DFT results

We ran r2SCAN+rVV10//rev-vdW-DF2 on an adlayer of CH3 on Al-terminated D023-ZrAl3(110) (1.47 nm² cell) (remark: not checked against measurements) and found that its mean adsorption energy per adsorbate at 0.7 per nm² (negative values mean binding) is -2.03 eV, its mean adsorption energy per adsorbate at 2.7 per nm² (negative values mean binding) is -2.01 eV, its mean adsorption energy per adsorbate at 4.1 per nm² (negative values mean binding) is -1.97 eV, its mean adsorption energy per adsorbate at 8.2 per nm² (negative values mean binding) is -1.85 eV and its mean adsorption energy per adsorbate at 9.5 per nm² (negative values mean binding) is -1.78 eV.